Computed values

Zn₂GaPN₄ (#31) by r2SCAN meta-GGA => magnetization M 0.0 Bohr magnetons per atom
YZrRh₂ (#225) by r2SCAN meta-GGA => magnetization M 0.0 Bohr magnetons per atom
Sn₂SbTe (#129) by r²SCAN+rVV10 => magnetization M 0.0 Bohr magnetons per atom
Cu₂CdGe₃S₈ (#166) by r2SCAN meta-GGA => magnetization M 0.0 Bohr magnetons per atom